ScGaN2 in R-3m; SevenNet-0 (machine-learned potential); formation energy per atom: -1.01 eV/atom
Ti2RhCu in P4/mmm; optB86b-vdW (remark: doubtful: it includes the strain energy of another functional's geometry); formation energy per atom: -0.41 eV/atom
AgCu2Al in R3m; PBEsol; formation energy per atom: -0.09 eV/atom
GaBNSb in Pmm2; r2SCAN (remark: doubtful: it includes the strain energy of another functional's geometry); formation energy per atom: 0.20 eV/atom
WVS2Se2, two-dimensional crystal; PBE; formation energy per atom: -0.73 eV/atom
MgCdZnS3 in P3m1; PET-OMAD-S+D3(BJ) (machine-learned potential); formation energy per atom: -0.99 eV/atom
ZnHfSi2O7 in C2; PBEsol; formation energy per atom: -2.77 eV/atom
Bi5SbTe6 in P3m1; PBE+D3(BJ); formation energy per atom: -0.18 eV/atom
Cd3SnTe4 in P4/mmm; PET-OMAD-S (machine-learned potential); formation energy per atom: -0.28 eV/atom
C14 Laves phase TaFe2; PBE; formation energy per atom: -0.21 eV/atom; vs experimental value: formation enthalpy -57.8 kJ/mol
W3GeSi5 in Imm2; WC (remark: doubtful: it includes the strain energy of another functional's geometry); formation energy per atom: -0.32 eV/atom
Ga2Se2Te in R3m; PBE+D3(BJ); formation energy per atom: -0.34 eV/atom
VNbC2 in Fd-3m; r2SCAN; formation energy per atom: -0.60 eV/atom
HfWSiGeO8 in Imm2; r2SCAN (remark: doubtful: it includes the strain energy of another functional's geometry); formation energy per atom: -2.55 eV/atom
AlB5N6 in Amm2; r²SCAN+rVV10 (remark: doubtful: it includes the strain energy of another functional's geometry); formation energy per atom: -1.18 eV/atom
Zr2AgCu3 in P3m1; PBEsol; formation energy per atom: 0.15 eV/atom